DFT results

Q: What does PBEsol ΔSCF on r2SCAN+rVV10 geometries give for a surface Cu atom (bonded to H and 9 Cu; level with the adsorbate-free surface's top heavy atom; one of 4 alike) beside reacted GeH2 (split into Ge (on Cu) and 2 × H (on Cu)) on uncovered (111) face of copper (θ = 1.14 nm⁻²) (remark: its lab check passed, but had no case like this; other products may be lower)?
A: The Cu 2p3/2 binding energy (referenced to the Fermi level, calibrated to one measured line) is 932.70 eV and the EB(Cu 2p3/2) − EB(substrate Cu 2p3/2) is -0.11 eV.